We ran r2SCAN on HSE06 geometries on vanadium replacing Si paired with Sc replacing Si in 4H-carborundum (4H polytype, charge -1, spin 1/2, on the quasi-cubic site of Si and the quasi-cubic site of Si, about C1 symmetry, nucleus: Si with 4 C at 1.86 to 1.89 Å, 3.07 Å from the atom with the most spin, mean of 2 alike) (remark: the isotropic part lacks core polarization) and found that its ²⁹Si Fermi contact term is -30.8 MHz and its ²⁹Si anisotropic HFCC A<sub>aniso</sub> (A∥ = A<sub>iso</sub> + 2A_aniso) is -1.70 MHz.
When Au on Si's site next to Bi on Si's site in diamond cubic Si (space group Fd-3m) (charge +1, spin 3/2, about C3v symmetry, nucleus: Si with 4 Si at 2.34 to 2.36 Å, 3.91 Å from the atom with the most spin, mean of 6 alike) is calculated with HSE06 (remark: the ground state is unsure; the isotropic part lacks core polarization), the ²⁹Si Fermi contact term is -2.14 MHz and the ²⁹Si anisotropic HFCC A<sub>aniso</sub> (A∥ = A<sub>iso</sub> + 2A_aniso) is -1.32 MHz.
When the Ti–Si complex (Ti<sub>Si</sub>–Si<sub>N</sub>) in β-trisilicon tetranitride (space group P6<sub>3</sub>/m, #176) (charge 0, spin 1/2, on the N site with 3 Si at a mean 1.73 Å, about Cs symmetry, nucleus: Si with 4 N at 1.71 to 1.75 Å, 3.48 Å from the atom with the most spin, mean of 2 alike) is calculated with DD-PBE0 on HSE06 geometries (remark: the isotropic part lacks core polarization), the ²⁹Si Fermi contact term is -12.6 MHz and the ²⁹Si anisotropic HFCC A<sub>aniso</sub> (A∥ = A<sub>iso</sub> + 2A_aniso) is -0.86 MHz.